{"formula": "Mo(110) with half a monolayer of O adsorbed at three-fold hollows in a (2×1) pattern", "case": "surface Mo atom (bonded to 2 O and 10 Mo, and to N of the adsorbate; 1.0 Å below the adsorbate-free surface's top heavy atom) beside reacted ZrCp(NMe2)3 (split into C9H17N2Zr (on Mo and O) and C2H6N (on Mo)), adsorbed at an areal density of 0.89/nm²", "xc": "PBEsol ΔSCF on r2SCAN+rVV10 geometries", "remark": "its lab check passed, but had no case like this; other products may be lower", "core-level Mo 3d5/2 binding energy (from the Fermi level, calibrated to one measured line) [eV]": 228.35, "core-level Mo 3d5/2 binding-energy shift (relative to the substrate's own line) [eV]": 0.45}